First-principles data

At the r²SCAN level, MgAl2GeO6 [No. 148] shows a modulus of rigidity (G) of 126 GPa and an E of 317 GPa.
At the r2SCAN+U level, TiNb3O6 [No. 148] shows a modulus of rigidity (G) of 79 GPa and an E of 204 GPa.
According to r2SCAN+rVV10, Sr4Ca2PbSnO2 [No. 65] has a modulus of rigidity (G) of 43 GPa and an E of 102 GPa.
According to r2SCAN+rVV10, Pd3Hg5Te [No. 46] has a modulus of rigidity (G) of 25 GPa and an E of 70 GPa.
According to r²SCAN, PbBi2MgO8 [No. 3] has a modulus of rigidity (G) of 58 GPa and an E of 151 GPa.
At the r2SCAN+rVV10 level, Sn4SeS3 [R3] shows a modulus of rigidity (G) of 10 GPa and an E of 26 GPa.
According to r²SCAN, aluminum antimonate (AlSbO4) [No. 65] has a modulus of rigidity (G) of 135 GPa and an E of 337 GPa.
According to r2SCAN+rVV10, TeSeO4 [No. 26] has a modulus of rigidity (G) of 14 GPa and an E of 36 GPa.
At the GGA-PBEsol level, NbNiAs [No. 62] shows a modulus of rigidity (G) of 83 GPa and an E of 220 GPa.
At the r²SCAN level, AuAl [No. 19] shows a modulus of rigidity (G) of 38 GPa and an E of 103 GPa.
At the r²SCAN level, Ta5Re2Os8Al5 [I4/m] shows a modulus of rigidity (G) of 145 GPa and an E of 372 GPa.
According to r2SCAN+U, Mn5SiO12 [No. 2] has a modulus of rigidity (G) of 138 GPa and an E of 350 GPa.
At the GGA-PBEsol level, Zr3Co2Ni2Sn3 [No. 119] shows a modulus of rigidity (G) of 76 GPa and an E of 194 GPa.
At the r²SCAN level, FeSi-type TcSi shows a modulus of rigidity (G) of 108 GPa and an E of 282 GPa.
According to r²SCAN, Sr2AuTl [Fm-3m] has a modulus of rigidity (G) of 15 GPa and an E of 41 GPa.
According to r2SCAN+rVV10, BaIrO5 [No. 2] has a modulus of rigidity (G) of 32 GPa and an E of 83 GPa.
According to r²SCAN, LiCoGe [No. 129] has a modulus of rigidity (G) of 33 GPa and an E of 83 GPa.
According to r²SCAN, Zr3TaMo2B2CN3 [No. 38] has a modulus of rigidity (G) of 189 GPa and an E of 465 GPa.
At the r²SCAN level, WMo2B2 [No. 65] shows a modulus of rigidity (G) of 192.2 GPa and an E of 482 GPa.
At the r²SCAN level, ThGaSi [No. 74] shows a modulus of rigidity (G) of 51 GPa and an E of 132 GPa.
According to r²SCAN, Mn4Fe2GaGe [No. 38] has a modulus of rigidity (G) of 64 GPa and an E of 160 GPa.
At the r²SCAN level, Ca3Pm3TlCSbN [No. 99] shows a modulus of rigidity (G) of 51.4 GPa and an E of 122 GPa.
At the r2SCAN+rVV10 level, Y4Sb3As [Pm-3m] shows a modulus of rigidity (G) of 45 GPa and an E of 110 GPa.
According to r2SCAN+rVV10, NaScTe2 [No. 164] has a modulus of rigidity (G) of 24 GPa and an E of 59 GPa.
According to r²SCAN, LiLa3HfTiO9 [No. 158] has a modulus of rigidity (G) of 67 GPa and an E of 166 GPa.
According to r²SCAN, TiCrB4 [P6/mmm] (no spin) has a modulus of rigidity (G) of 239 GPa and an E of 559 GPa.
According to r²SCAN, Sr8Ti7VN16 [No. 99] has a modulus of rigidity (G) of 56 GPa and an E of 147 GPa.
At the r2SCAN+rVV10 level, rhombohedral boron monosulfide shows a modulus of rigidity (G) of 49 GPa and an E of 115 GPa.
According to r2SCAN+U, SrCu3O4 [No. 223] has a modulus of rigidity (G) of 79 GPa and an E of 202 GPa.
According to r2SCAN+U, MnFeIn2O6 [No. 59] has a modulus of rigidity (G) of 74 GPa and an E of 195 GPa.
At the r2SCAN+U level, Mg2CrRuO6 [R3] shows a modulus of rigidity (G) of 108 GPa and an E of 275 GPa.
According to r²SCAN, CrN [P63/mmc] has a modulus of rigidity (G) of 199.1 GPa and an E of 478 GPa. Experimentally, CrN (Fm-3m) has a Young's modulus of 400 GPa (298 K).